Calculated properties

Formula & Space group & Case & Theory & Remark & Density of states within about 0.4 eV of the Fermi level [states/eV per atom] \\
\hline
Hf$_3$N$_8$Nb$_5$ & Fmm2, #42 & -1.5% biaxial strain parallel to (001) & GGA-PBE & doubtful: the average over energy may be far from the value at the Fermi level itself, and can even change the other way & 0.329 \\